Simulation summary

r2SCAN run on BaAg3Ga intermetallic (Fmm2) finished: reflectance at 450 nm = 59 %, reflectance at 550 nm = 62 %, reflectance at 633 nm = 65 %, reflectance at 650 nm = 66 %
r2SCAN run on CaIr2Al5 intermetallic (Immm) finished: reflectance at 450 nm = 48 %, reflectance at 550 nm = 50 %, reflectance at 633 nm = 57 %, reflectance at 650 nm = 59 %
r2SCAN run on Sr2CaAl9 (R-3m) finished: reflectance at 450 nm = 65 %, reflectance at 550 nm = 65 %, reflectance at 633 nm = 66 %, reflectance at 650 nm = 66 %
r2SCAN run on NbPt5Zn4 intermetallic (P4/mmm) finished: reflectance at 450 nm = 54 %, reflectance at 550 nm = 60 %, reflectance at 633 nm = 65 %, reflectance at 650 nm = 65 %
r2SCAN run on CaNi4Zn (P-6m2) finished: reflectance at 450 nm = 54 %, reflectance at 550 nm = 61 %, reflectance at 633 nm = 65 %, reflectance at 650 nm = 65 %
r2SCAN run on Sc6Ir2In (Immm) finished: reflectance at 450 nm = 47 %, reflectance at 550 nm = 50 %, reflectance at 633 nm = 54 %, reflectance at 650 nm = 54 %
r2SCAN run on Pt3Zn5 intermetallic (Cmmm) finished: reflectance at 450 nm = 48 %, reflectance at 550 nm = 55 %, reflectance at 633 nm = 63 %, reflectance at 650 nm = 64 %
r2SCAN run on Tm15S22 (C2/m) finished: reflectance at 450 nm = 23 %, reflectance at 550 nm = 21 %, reflectance at 633 nm = 19 %, reflectance at 650 nm = 19 %